RPBE gives N at the fcc Au Σ5 (210)[001] symmetric tilt GB (solute coverage of one atom per 0.76 nm²) (remark: the same calculation in r2SCAN missed its lab check) a solute trapping energy at the most stable trap site relative to an interstitial site in bulk Au, negative if trapped of -0.53 eV.
HSE06 on r²SCAN geometries predicts that an O atom (bonded to 2 In and 2 Zn; 3.96 Å from the defect) at an O vacancy holding one H (charge +1; as H on metal; the missing O was bonded to 5 Zn; nearest metals Zn at 1.9 Å, Zn at 2.0 Å, Zn at 2.1 Å, Zn at 2.4 Å and Zn at 2.5 Å) in In-Zn-O in the amorphous phase (In:Zn at. ratio 1:2) (remark: such values missed their lab check; a learned potential made the glass) has a nuclear quadrupole coupling constant C_Q of ¹⁷O of 3.27 MHz.
HSE06 hybrid DFT predicts that S on N's site next to a vacancy of Ga in wurtzite GaN (P63mc) (net spin 3 μB at charge +1 and 2 μB at charge 0, in a metastable form at charge 0) (remark: the spin is unsure) has a transition level ε(0/+) measured from the VBM of 1.16 eV and a transition level ε(0/+) measured down from the CBM of 2.06 eV.
HSE06 hybrid DFT gives a Si vacancy near the interface of HfSiO4 on Si(001) (4.6 Å into the Si from interface 1, the upper (001) face of Si against HfSiO4, at a site bonded to 4 Si) (remark: one site in one model; a nearby site is lower; a lower state of another sort isn't counted; not converged with the cell's size; this method missed its lab check; includes rebonding) an ε_vert(-1→-2) − E_V(Si) of 1.34 eV, a Franck-Condon relaxation energy in charge state -2 after the vertical transition from -1 of 0.28 eV, an ε_vert(-2→-1) − E_V(Si) of 0.85 eV, a Franck-Condon relaxation energy in charge state -1 after the vertical transition from -2 of 0.20 eV and a mass-weighted displacement ΔQ between charge states -1 and -2 of 3.0 amu^½ Å.
GGA-PBEsol predicts that the band of the in-plane vibration of H bonded to three Mo (the 2nd highest in wavenumber of 3 such; 3 modes per cell) at the reacting site after the step SiH2* → SiH* + H* (earlier: SiH4 dissociates at its bond to H, then the fragment gives H to the face) on bare molybdenum (110) substrate (supercell cross-section 1.1 nm²) (remark: such values missed their lab check in r2SCAN+rVV10; the product may have lower forms) has a harmonic vibrational frequency (intensity-weighted average) of 846 cm-1.
r²SCAN with semicore states gives a Ga atom (bonded to 5 O at 1.85 to 2.08 Å) in amorphous In-Ga oxide (In:Ga = 1:2) (defect-free, quenched sample 4) (remark: such values missed their lab check; a learned potential made the glass) a ⁷¹Ga quadrupole coupling C_Q (eQV_zz/h) of -12.6 MHz.
RPBE//rev-vdW-DF2 predicts that the reaction AlH(acac)* → AlH* + acac* on Al-terminated Ni2Al3(10-11) (acac: acetylacetonate) (remark: this method puts whole depositions too far uphill) has an energy of reaction with all species adsorbed separately of 0.14 eV.
RPBE predicts that O diffusion along the Σ3(111)[1-10] symmetric tilt GB in bcc Ta (remark: the same calculation in r2SCAN missed its lab check) has an energy of the segregated solute minus that at its most stable site in bulk Ta of -0.56 eV.
r²SCAN+rVV10 predicts that a gain peak (mostly the antisymmetric Si-O stretch of O bonded to two Si) in the infrared difference spectrum (after less before, reacting groups only, field normal to the surface, 20 cm-1 line width) of the step O-H* + SiH3(NiPr2) → O-SiH3* + HNiPr2 on amorphous SiO2 surface carrying 4.1 × 10¹⁴ OH/cm² (supercell cross-section 1.5 nm²) (remark: not checked against measurements; one small patch, and a learned potential made the glass; the product may have lower forms) has an increase in infrared intensity per cell (equivalent single line of the same height) of 120 km/mol.
GGA-PBEsol gives a single W adatom on Al(111) with 0.25 ML Mn substituted into the top layer (remark: not checked against measurements; the adatom is metastable, as it's lower once it enters or rearranges the surface; a lower route may have been missed; the adatom is partly embedded, or the surface buckles under it; the added element's arrangement is assumed) a hopping diffusion barrier E_hop along the lowest-barrier direction of 3.364 eV.
RPBE on r²SCAN geometries predicts that Cd migration by the vacancy mechanism in V2N (P-31m) (on V's site, paired with a vacancy of V, rich limits set by the pure elements or spontaneous vacancies, ignoring other compounds) (remark: the same calculation in r2SCAN missed its lab check; diffusion in real samples may be far faster) has a V-rich activation energy for diffusion via equilibrium vacancies of 4.67 eV and a N-rich activation energy for diffusion via equilibrium vacancies of 3.39 eV.
RPBE on r²SCAN geometries gives vacancy-mediated migration of Sb in TiC (titanium carbide) (Fm-3m) (substitutional on the C site, paired with a C vacancy, chemical potentials limited by the elemental phases or spontaneous vacancy formation, competing compounds neglected) (remark: the same calculation in r2SCAN missed its lab check; diffusion in real samples may be far faster) a Ti-rich activation energy for diffusion via equilibrium vacancies of 2.50 eV and a C-rich activation energy for diffusion via equilibrium vacancies of 3.00 eV.
r2SCAN meta-GGA gives a Zn atom (bonded to 3 O; to 4 O without the defect; 3.24 Å from the defect) at an O vacancy (charge +2; the missing O was bonded to 2 Ga and 1 Zn; nearest metals Ga at 1.9 Å, Zn at 2.3 Å, Ga at 2.6 Å, Zn at 3.2 Å and Zn at 3.2 Å) in amorphous In-Ga-Zn-O (In:Ga:Zn = 1:2:1) (remark: such values missed their lab check; a learned potential made the glass) a nuclear quadrupole coupling constant C_Q of ⁶⁷Zn of 52.8 MHz and an EFG asymmetry parameter η of 0.14.
G0W0@ωB97X-D3(BJ)//ωB97X-D3(BJ) predicts that gaseous W(NtBu)2 (name: bis(tert-butylimido)tungsten) (remark: not checked against measurements; spin-contaminated) has a binding energy of occupied level 7 counted down from the HOMO, degenerate levels counted once of 12.6 eV, a binding energy of occupied level 8 counted down from the HOMO, degenerate levels counted once of 12.9 eV, a binding energy of occupied level 9 counted down from the HOMO, degenerate levels counted once of 13.1 eV, a binding energy of occupied level 10 counted down from the HOMO, degenerate levels counted once of 13.9 eV, a binding energy of occupied level 11 counted down from the HOMO, degenerate levels counted once of 15.1 eV and a binding energy of occupied level 12 counted down from the HOMO, degenerate levels counted once of 15.3 eV.
PBEsol on r²SCAN+rVV10 geometries gives a nonpolar o-phase (Pbcn) Hf0.5Zr0.5O2 (100) film with 6 layers of metal ions and vacuum on both sides (1 O replaced (2 F for each) per 30 Å² surface cell per side, layer-by-layer Hf/Zr ordering, indices of the 4.9 × 5.7 × 5.2 Å bulk cell) (remark: not checked against measurements) a specific surface energy (mean of both faces, relative to the crystal and free HF and H2O at 0 K) of 0.43 J/m², an E_form referenced to monoclinic P21/c bulk and free molecular HF and H2O at 0 K of 280.1 meV per cation, an E_rel of the parent crystal (reference: bulk monoclinic P21/c) of 146.2 meV per cation and a magnitude of the vacuum potential step across the slab of 0.00 eV.
r²SCAN on HSE06 geometries gives the (N_C–V_Si) defect complex in 3C-silicon carbide (3C polytype, charge -1, spin 1, about C3v symmetry, nucleus: Si with 4 C at 1.83 to 1.91 Å, 1.83 Å from the atom with the most spin, mean of 6 alike) a Voronoi spin population of the atom of 0.007 electrons.
ωB97M-V/SMD//B3LYP-D4 with no outer waters gives aqueous-phase [Fe(C2H3O2)(OH)(H2O)4] (octahedral, quintet, ligand bound by 1 carboxyl O; ligand, in any protonation state: acetate) a Fe IAO atomic charge of 1.39 e, an intrinsic atomic orbital charge on the acetate ligand of -0.77 e, an OH ligand charge (IAO) of -0.79 e, a mean IAO partial charge on the H₂O ligands of 0.04 e, a q_IAO(most positive H) of 0.426 e and an electron spin population at the iron centre of 3.77.
PBEsol on HSE06 geometries predicts that an O vacancy (charge 0; 1.0 Å into the amorphous SiO2 from the interface; nearest its centre are Si at 1.2 Å, Si at 1.4 Å and O at 2.2 Å) in a stack of SiO2/Si(111) interface (remark: atoms' shifts narrowly missed their lab check; one small model of the interface) has a defect-induced initial-state ΔE_B(Si 2p) for one atom at a distance of 3.4 Å from the defect center of 0.11 eV, a defect-induced initial-state ΔE_B(O 1s) for one atom at a distance of 3.5 Å from the defect center of 0.03 eV, a defect-induced initial-state ΔE_B(Si 2p) for one atom at a distance of 3.5 Å from the defect center of 0.10 eV, a defect-induced initial-state ΔE_B(O 1s) for one atom at a distance of 3.7 Å from the defect center of 0.00 eV, a defect-induced initial-state ΔE_B(O 1s) for one atom at a distance of 3.8 Å from the defect center of -0.05 eV and a defect-induced O 1s XPS binding energy shift in the initial-state approximation, averaged over 2 atoms located 3.9 Å from the center of the defect of -0.03 eV.
PBEsol ΔSCF on r²SCAN+rVV10 geometries predicts that a C atom (in C2H5Zn; bonded to 3 H and C) of reacted ZnEt2 (split into C2H5ClZn (with Cl from the slab, on Cl) and C2H5 (on Ge)) on Si0.5Ge0.5(100)-(2×1):Cl with one Cl per dimer atom (surface concentration Γ = 0.82 nm⁻²) (remark: not checked against measurements; one random arrangement of the alloy; other products may be lower) has a core-level C 1s binding-energy shift relative to C bonded to 3 H and C in gaseous ZnEt2 of -0.49 eV.
r2SCAN meta-GGA predicts that an In atom (bonded to 5 O; 2.70 Å from the defect) at interstitial H (charge -1; as a hydroxyl; nearest metals Ga at 2.5 Å, Ga at 2.7 Å, In at 2.7 Å, In at 2.7 Å and Zn at 2.8 Å) in amorphous In-Ga-Zn oxide (In:Ga:Zn = 1:4:1) (remark: not checked against measurements; a learned potential made the glass; metals trap two of the electrons, and in HSE06 such forms are almost never as stable as charge +1; includes a lasting rearrangement of the glass; without the cell's charged background, about 0.2 eV higher per unit of positive charge; with the core hole its sign may differ) has an initial-state ΔBE(In 1s) vs. the In mean in the defect-free film of 0.29 eV and an initial-state In 1s core-level binding energy shift relative to the same atom in the defect-free structure of -0.29 eV.
ωB97M-V//ωB97X-D3(BJ) gives the gas-phase dissociation CrCp(CO)(NO) → Cr(CO)(NO) + Cp (remark: not checked against measurements; spin-contaminated) a bond cleavage energy at 0 K of 3.62 eV.
RPBE on r²SCAN+rVV10 geometries predicts that the short-circuited Re(0001)/Pca2_1-Hf0.5Zr0.5O2(001)/Re(0001) heterostructure (cation-ordered monodomain film of 8 cation layers, hcp Re electrodes strained to the film lattice, sharp interfaces, P relative to cubic fluorite) (remark: the same calculation in HSE06 missed its lab check; the electrode is strained by up to 5.5%) has a conduction-band offset from the electrode Fermi level (P away from the interface) of 1.36 eV, an electron Schottky barrier height with polarization pointing toward the interface of 2.25 eV, a hole Schottky barrier height with polarization pointing away from the interface of 2.82 eV and a Φ_p (P pointing toward the interface) of 1.94 eV.
PBEsol on HSE06 geometries predicts that Rh on Mg's site in MgO (Fm-3m) (charge -1, spin 1, about Oh symmetry, nucleus: Rh with 6 O at 2.28 Å, part of the defect and with the most spin) (remark: transition-metal guests' couplings missed their lab check; the orbital term is left out, and may be large) has a ¹⁰³Rh isotropic hyperfine coupling constant A_iso of 42.9 MHz and an anisotropic ¹⁰³Rh hyperfine constant b (A∥ = a + 2b) of 0.00 MHz.
r²SCAN+rVV10 gives flat-held layered hexagonal Al0.75Sc0.25N containing P substituents on 2.08% of anion sites (zero pressure, one Al36Sc12PN47 SQS) a cell volume normalized per cation site of 21.57 Å3 and a c/a ratio of 1.265.